DFT results

According to r²SCAN, the (10-10) surface of Au6 Ba1 Sr2 in P6/mmm (21.4 Å thick film) has a surface formation energy of 0.79 J m-2. At the rMS-RPBEl level, the (010) surface of B2 Ca1 Ir2 in Fddd (9.2 Å thick film) (remark: doubtful: it includes the strain energy of another functional's geometry) shows a surface formation energy of 1.94 J m-2.